- ferroelectric orthorhombic HfO₂, Sc_Hf–Zr_Hf pair, charge 0, spin 1/2, about C1 symmetry, nucleus: Hf with 7 O at 2.03 to 2.24 Å, 2.24 Å from the atom with the most spin: r2SCAN on HSE06 geometries (remark: the electron may be partly the host's own) Voronoi spin population of the atom -0.010 electrons
- the aqueous cleavage of the Si-O bond of Si(OSiH3)F2-OSiH3 (a cluster model of SiO2) by F⁻, 4 further explicit waters, etchant at 1 mol/L, associative path: PBE0-D3(BJ)/SMD//B3LYP-D4 (remark: this method missed its lab check; the change with temperature is unreliable) log10 of the Eyring rate constant per bond (s⁻¹) at 80 °C and 1 M etchant 4.6
- gaseous CF2Cl, name: chlorodifluoromethyl radical: G0W0@ωB97X-D3(BJ)//ωB97X-D3(BJ) (remark: not checked against measurements) binding energy of occupied level 13 counted down from the HOMO, degenerate levels counted once 22.9 eV, binding energy of occupied level 14 counted down from the HOMO, degenerate levels counted once 27.6 eV, binding energy of occupied level 15 counted down from the HOMO, degenerate levels counted once 38.9 eV, binding energy of occupied level 16 counted down from the HOMO, degenerate levels counted once 40.6 eV
- Pd₂Si (P6̄2m), Fe_Pd, lowest-energy inequivalent site: PBEsol on r2SCAN geometries (remark: not checked against measurements) dissolution energy of Fe with elemental bulk Fe and Pd as reference states 1.48 eV
- near-interface Si vacancy in HfO₂/Si(001), 0.3 Å into the Si from interface 2, the lower (001) face of Si against HfO2, at a site bonded to 2 O + 2 Si: HSE06 hybrid DFT (remark: one site in one model; this method missed its lab check) a_iso (29Si, atom with the most spin, q = -3) -481.4 MHz
- amorphous In-Ga-Zn oxide (In:Ga:Zn = 3:1:2), Ga atom (with a share of the trapped electrons; neighbours O at 1.87, 1.88 and 1.98 Å; nearest metal In at 2.64 Å; 1.83 Å from the defect) at an O vacancy (charge 0; the missing O was bonded to 2 In, 1 Ga and 1 Zn; nearest metals In at 1.7 Å, Ga at 1.8 Å, In at 2.7 Å, Zn at 2.7 Å and Ga at 3.6 Å): r2SCAN ΔSCF (remark: not checked against measurements; a learned potential made the glass) core-electron binding energy shift ΔCEBE of Ga 2p from the Ga mean in the defect-free film -0.48 eV
- amorphous ternary oxide containing indium and zinc in a mole ratio of 1 to 3, O atom (bonded to 2 In and 2 Zn; 3.92 Å from the defect) at an O vacancy holding one H (charge -1; as H on metal; the missing O was bonded to 3 In and 1 Zn; nearest metals In at 1.6 Å, In at 2.0 Å, Zn at 2.3 Å, In at 2.7 Å and In at 3.6 Å): r2SCAN meta-GGA (remark: not checked against measurements; a learned potential made the glass; it may ionize in a larger cell; metals trap two of the electrons, and in HSE06 such forms are almost never as stable as charge +1; without the cell's charged background, about 0.2 eV higher per unit of positive charge; with the core hole its sign may differ) initial-state chemical shift of the O 1s binding energy from its mean in the defect-free film -0.11 eV, defect-induced initial-state shift in the O 1s binding energy of the same atom -0.27 eV
- Si₂N₂O (amorphous), reaction Si-O + H2S → Si-SH + H-O of one molecule with one Si-O bond, a single typical 1.64 Å bond between the attacked Si (bound to 1 O, 3 N) and the leaving O (bound to 2 Si, bond angle 133°): transition-state theory on r2SCAN+rVV10 (remark: not checked against measurements; a learned potential made the glass; other bonds change too; may be several orders of magnitude too high; includes the molecule's move from another atom, where it may react more easily; the attacked bond doesn't fully break; no tunnelling or back reaction) log10 of the rate constant in s⁻¹ from the pre-reaction complex at 25 °C -22.6
- the reaction HCOOH* → COOH* + H* on Ir(211) precovered with 1.6 hfac per nm², 1.82 nm² cell, hfac: hexafluoroacetylacetonate: harmonic transition-state theory on RPBE//rev-vdW-DF2 (remark: the barrier may be too high, as the path starts above the reactants' lowest state; the path may rise further; only an estimate, as no saddle converged) base-10 logarithm of the forward reaction rate constant in s⁻¹ at 200 °C 5.2, base-10 logarithm of the forward reaction rate constant in s⁻¹ at 300 °C 6.5, base-10 logarithm of the forward reaction rate constant in s⁻¹ at 400 °C 7.3, log10(k_rev/s⁻¹) at 300 °C, per site at unit coverages -0.9
- Ge(110) surface covered with adsorbed hydrogen, reaction GeCl4(g) + H* → GeCl3* + HCl(g) (exchange with a surface group; the two bonds swap partners) at a surface Ge atom, 1.36 nm² supercell: rev-vdW-DF2//r2SCAN+rVV10 (remark: not checked against measurements) pre-reaction adsorption energy, negative when bound -0.29 eV, reaction energy with both reactants and products at infinite separation -0.28 eV, reaction energy to the adsorbed product state, referenced to the separated reactants, before desorption -0.53 eV, desorption energy of the volatile product 0.25 eV
- TaB2 (P6/mmm), K migration by the vacancy mechanism, on Ta's site, paired with a vacancy of Ta: r2SCAN meta-GGA (remark: not checked against measurements; the ideal crystal is unstable in this method) binding energy of the solute–vacancy pair (positive values mean binding) 0.00 eV
- a single Au adatom on W(110) under 3% of biaxial tension: r2SCAN+rVV10 shortest adatom–W bond length at the global-minimum site 2.69 angstrom, height h at the preferred adsorption site, above the top atom of the clean surface 2.03 angstrom, Bader charge at the lowest-energy site -0.59 e, absolute Hirshfeld spin moment of the adatom at its most stable site 0.00 Bohr magnetons
- corundum (Al₂O₃), Ga_Al–Mg_Al pair, charge 0, spin 1/2, about C1 symmetry, nucleus: O with 3 Al at 1.87 to 2.01 Å and 1 Ga at 1.89 Å, 2.85 Å from the atom with the most spin: r2SCAN on HSE06 geometries (remark: in a test radical the isotropic part was over 25% off the all-electron value) isotropic ¹⁷O hyperfine constant A_iso -1.26 MHz, ¹⁷O anisotropic HFCC A_aniso (A∥ = A_iso + 2A_aniso) -4.95 MHz
- Si(111) covered by 1 ML Cl (one per top Si atom), etch step (*Si)3SiCl + Br2(g) → (*Si)2SiBrCl + *SiBr (Br2 breaking the Si-Si back bond), 1.15 nm² supercell: ωB97M-V//r2SCAN+rVV10 (remark: not checked against measurements) binding energy of the reactant on the surface before reaction (negative if bound) -0.22 eV
- antipolar orthorhombic (Pbca) HfO2 with S on 1.56% of the anion sites, no applied stress or strain, modeled with a Hf₃₂O₆₃S cell: DFT-LDA (remark: not checked against measurements) energy difference from the polar Pca2_1 phase, E − E(Pca2_1) -20.3 meV per formula unit
- bare zinc-blende ZnS(110), etch step XeF2(g) → F (on 1 Zn) + XeF (on 1 S) (XeF2 breaking its Xe-F bond), 1.22 nm² cell: RPBE//r2SCAN+rVV10 (remark: not checked against measurements) activation energy Ea, referenced to the adsorbed state 0.53 eV, energy of the transition state relative to the isolated reactants 0.49 eV, Ea,rev 0.39 eV